Calculated properties

With GFN1-xTB (tight binding), we obtain for a sheet of WSe2 (+3% biaxial strain in its plane) an E(ε) − E(0) of 20.53 meV per atom and a mean in-plane 2D stress (positive = tensile) of 3.309 N/m.
With PBE+D3, we obtain for Cu2GaAlO4 (space group P2/m) (at 10 GPa) (remark: doubtful) a reciprocal of the direction-averaged inverse hole effective mass of 1.014 m₀.
With PET-OMat-S (machine-learned potential), we obtain for Li2AgAuPd2O4 (space group No. 25) (-1% biaxial strain in the (100) plane) a volume per atom of 12.7 Å3/atom.
Calculations on GeSb2Te4 (GST124) (space group No. 119) with PBEsol yield a volume per atom of 30.7 Å3/atom.
With GFN1-xTB (tight binding), we obtain for ordered W0.5Mo0.5S2 (space group No. 8) (-3.6% biaxial strain in the (100) plane) a volume per atom of 16.2 Å3/atom.
Calculations on Ba2ScNbO6 (space group P4/mmm) with revPBE (remark: doubtful: it includes the strain energy of another functional's geometry) yield an E_f of -2.91 eV/atom.
Calculations on HfSiSe4 (space group No. 115) with PW91 yield an E_f of -0.49 eV/atom.
With PET-OMAD-S (machine-learned potential), we obtain for Na4AgAlSn2 (space group No. 12) (+2% uniaxial strain along [001]) an E(ε) − E(0) of 1.208 meV per atom and a uniaxial tensile stress (negative in compression) of 0.716 GPa.
With PET-OMAD-S (machine-learned potential), we obtain for TiSiC2 (space group R3m) (+1.2% uniaxial strain along [0001]) an E(ε) − E(0) of 1.689 meV per atom and a uniaxial tensile stress (negative in compression) of 3.735 GPa.
With r²SCAN, we obtain for TaCuCoAl (space group No. 99) a density of states within about 0.2 eV of the Fermi energy of 0.581 states/eV per atom.
With PET-OMAD-S (machine-learned potential), we obtain for Au2Cu (space group No. 194) an E_f of 0.01 eV/atom.
With PET-OMat-S (machine-learned potential), we obtain for MgPbS2 (space group No. 123) a volume per atom of 23.2 Å3/atom.
Calculations on EuTl3Si7 (space group R-3c) with PBE+U yield a maximum site-projected spin moment of 6.780 μB.
With r2SCAN+D3(BJ), we obtain for Mo4SSe7 (space group P3m1) (+2% biaxial strain in the (0001) plane, other dimensions held) a me* of 0.62 m₀.
With SevenNet-l3i5 (machine-learned potential), we obtain for fluorite hafnium dioxide an E_f of -3.47 eV/atom. In experiments on HfO2 (monoclinic, P21/c), the formation enthalpy is -1113 kJ/mol, or -3.845 eV/atom (298 K).
Calculations on InGaNAs (space group No. 160) (-2% biaxial strain in the (0001) plane) with LDA yield a density of states within about 0.2 eV of the Fermi energy of 0.124 states/eV per atom.